Calculations on the Li_Mg defect in SrMg2Bi2 [P-3m1, no. 164] with r2SCAN+rVV10 with HSE06 band edges yield a charge-state transition level (0/-) referenced to the VBM of 0.02 eV and a charge-state transition level (0/-) under the CBM of 1.10 eV.
Calculations on the H_i defect in HgCdTe2 [Pmn21, no. 31] with r2SCAN+rVV10 with HSE06 band edges yield a charge-state transition level (+/0) referenced to the VBM of 0.71 eV and a charge-state transition level (+/0) under the CBM of 0.00 eV.
Calculations on N on O's site in BaZn(CO3)F2 [P63/m] with HSE06 yield a charge-state transition level (0/-) referenced to the VBM of 2.72 eV and a charge-state transition level (0/-) under the CBM of 4.43 eV.
Calculations on the V_In defect in InAlTe3 [Cc, no. 9] with HSE06 yield a charge-state transition level (2-/3-) referenced to the VBM of 1.25 eV and a charge-state transition level (2-/3-) under the CBM of 0.35 eV.